praseodymium arsenide [Fm-3m]
functional: LAK
lattice parameter along the a axis: 6.175 Å
experiment: a = 6.01 Å (NaCl type, 298 K)